Calculated properties

Calculations on CdI2-type GeI2 [P-3m1] (+0.75% biaxial strain in the (0001) plane) with r²SCAN+rVV10 yield a perpendicular strain ε$_{⊥}$ along the (0001) normal of -0.553 %.
Calculations on Mn$_{3}$CrMo$_{2}$ [R$\bar{3}$m, rhombohedral] (+1% biaxial strain in the (0001) plane) with r2SCAN yield a perpendicular strain ε$_{⊥}$ along the (0001) normal of -0.972 %.
Calculations on NaBC [P63/mmc] (+1.5% biaxial strain in the (0001) plane) with r2SCAN yield a perpendicular strain ε$_{⊥}$ along the (0001) normal of -0.081 %.
With r2SCAN, we obtain for SnGeSSe [R3m, rhombohedral] (+4.5% biaxial strain in the (0001) plane) a perpendicular strain ε$_{⊥}$ along the (0001) normal of -6.729 %.
With HSE06, we obtain for Al$_{3}$NP$_{2}$ [P3m1, trigonal] (-1% biaxial strain in the (0001) plane) a perpendicular strain ε$_{⊥}$ along the (0001) normal of 0.456 %.
With r2SCAN, we obtain for Mg2SiO4 [P-3m1] (+1% biaxial strain in the (0001) plane) a perpendicular strain ε$_{⊥}$ along the (0001) normal of -0.357 %.
Calculations on Sc$_{2}$SiGeSe$_{6}$ [R3, rhombohedral] (-1.5% biaxial strain in the (0001) plane) with r²SCAN+D3(BJ) yield a perpendicular strain ε$_{⊥}$ along the (0001) normal of 0.919 %.
With PBEsol, we obtain for Ga7AlN5As3 [P3m1] (-3% biaxial strain in the (0001) plane) a perpendicular strain ε$_{⊥}$ along the (0001) normal of 1.696 %.
Calculations on SiSn [P$\bar{6}$m2, hexagonal] (-0.8% biaxial strain in the (0001) plane) with HSE06 yield a perpendicular strain ε$_{⊥}$ along the (0001) normal of 0.262 %.
With r2SCAN, we obtain for RbCsTeF$_{6}$ [P3, trigonal] (+0.5% biaxial strain in the (0001) plane) a perpendicular strain ε$_{⊥}$ along the (0001) normal of -0.500 %.
With r2SCAN, we obtain for ZrN [P$\bar{6}$2m, hexagonal] (+2.4% biaxial strain in the (0001) plane) a perpendicular strain ε$_{⊥}$ along the (0001) normal of -1.062 %.
With r2SCAN, we obtain for beta-HfBaP$_{2}$O$_{8}$ (+1.5% biaxial strain in the (0001) plane) a perpendicular strain ε$_{⊥}$ along the (0001) normal of -1.056 %.
Calculations on Ga2SeS [R3m] (-1% biaxial strain in the (0001) plane) with r²SCAN+D3(BJ) yield a perpendicular strain ε$_{⊥}$ along the (0001) normal of 0.676 %.
Calculations on TeP$_{2}$O$_{6}$F$_{2}$ [P$\bar{3}$, trigonal] (+0.5% biaxial strain in the (0001) plane) with HSE06+D3 yield a perpendicular strain ε$_{⊥}$ along the (0001) normal of -0.600 %.
Calculations on CuCeGe [P6$_{3}$/mmc, hexagonal] (-0.8% biaxial strain in the (0001) plane) with PBEsol yield a perpendicular strain ε$_{⊥}$ along the (0001) normal of 1.379 %.
With r2SCAN, we obtain for Al2B6N5P3 [P3m1] (-4.5% biaxial strain in the (0001) plane) a perpendicular strain ε$_{⊥}$ along the (0001) normal of 1.208 %.
Calculations on NbHfZrN$_{3}$ [P3m1, trigonal] (-2.25% biaxial strain in the (0001) plane) with r2SCAN yield a perpendicular strain ε$_{⊥}$ along the (0001) normal of 2.123 %.
Calculations on Zn$_{3}$Hg$_{2}$Cd$_{3}$S$_{8}$ [P3m1, trigonal] (-3% biaxial strain in the (0001) plane) with HSE06 yield a perpendicular strain ε$_{⊥}$ along the (0001) normal of 2.282 %.
With r2SCAN, we obtain for Al$_{2}$GaP$_{3}$ [P3m1, trigonal] (-2.4% biaxial strain in the (0001) plane) a perpendicular strain ε$_{⊥}$ along the (0001) normal of 1.223 %.
Calculations on Al$_{2}$In$_{3}$P$_{2}$As$_{3}$ [R3m, rhombohedral] (-0.5% biaxial strain in the (0001) plane) with HSE06 yield a perpendicular strain ε$_{⊥}$ along the (0001) normal of 0.272 %.
Calculations on BiFeLa$_{3}$ [R3m, rhombohedral] (-2% biaxial strain in the (0001) plane) with r2SCAN yield a perpendicular strain ε$_{⊥}$ along the (0001) normal of 1.296 %.
With r2SCAN, we obtain for MgSrSe$_{2}$ [R$\bar{3}$m, rhombohedral] (+1% biaxial strain in the (0001) plane) a perpendicular strain ε$_{⊥}$ along the (0001) normal of -0.678 %.
Calculations on SnYCsCl$_{6}$ [P312, trigonal] (-2.25% biaxial strain in the (0001) plane) with r2SCAN yield a perpendicular strain ε$_{⊥}$ along the (0001) normal of 3.826 %.
Calculations on ilmenite-type ZnSnO3 [R-3] (-3% biaxial strain in the (0001) plane) with r2SCAN yield a perpendicular strain ε$_{⊥}$ along the (0001) normal of 2.815 %.
Calculations on Pt$_{2}$TiS$_{3}$Se$_{3}$ [P3m1, trigonal] (-4.5% biaxial strain in the (0001) plane) with r²SCAN+D3(BJ) yield a perpendicular strain ε$_{⊥}$ along the (0001) normal of 5.845 %.
With r2SCAN, we obtain for SnGeSi [P$\bar{3}$m1, trigonal] (+1.5% biaxial strain in the (0001) plane) a perpendicular strain ε$_{⊥}$ along the (0001) normal of -0.572 %.
With r2SCAN, we obtain for dolomite-type BaB$_{2}$SnO$_{6}$ (-0.5% biaxial strain in the (0001) plane) a perpendicular strain ε$_{⊥}$ along the (0001) normal of 0.754 %.
With r2SCAN, we obtain for ZnCd$_{3}$S$_{3}$Te [P3m1, trigonal] (+1.5% biaxial strain in the (0001) plane) a perpendicular strain ε$_{⊥}$ along the (0001) normal of -1.190 %.
Calculations on CdMgS$_{2}$ [R3m, rhombohedral] (+0.75% biaxial strain in the (0001) plane) with r2SCAN yield a perpendicular strain ε$_{⊥}$ along the (0001) normal of -0.626 %.
Calculations on CaSrNI [P$\bar{3}$m1, trigonal] (-1% biaxial strain in the (0001) plane) with r2SCAN yield a perpendicular strain ε$_{⊥}$ along the (0001) normal of 0.498 %.
With r2SCAN, we obtain for D019 Ir$_{3}$Mo (+0.75% biaxial strain in the (0001) plane) a perpendicular strain ε$_{⊥}$ along the (0001) normal of -0.472 %.
Calculations on Mg2Cd5STe6 [R3m] (+1.2% biaxial strain in the (0001) plane) with HSE06 yield a perpendicular strain ε$_{⊥}$ along the (0001) normal of -0.927 %.